Computed values

We ran HSE06 hybrid DFT on a thortveitite-type Co2As2O7(110) slab (d_slab = 9.9 Å) and found that its surface energy is 0.35 J/m2.

When a substitutional ruthenium impurity at the iron site (Ru(Fe)) (site 8 of 8) in Fe8Co5Ni3 [P4mm] (with 6.25% ruthenium) is calculated with DFT (PBEsol), the electronic density of states near the Fermi level (within about 0.4 eV) is 1.104 states/eV per atom, the spin polarization around the Fermi energy is -62.91 %, the total magnetic moment per cell is 63.67 μB and the maximum spin magnetic moment on a single atom is 2.871 μB.